Compound, Space group, Case, Functional, Remark, Surface energy σ [J m-2]
(010)-oriented Nb3CN2 surface, Immm, 4.4 Å film, PBEsol, doubtful: it includes the strain energy of another functional's geometry, 1.45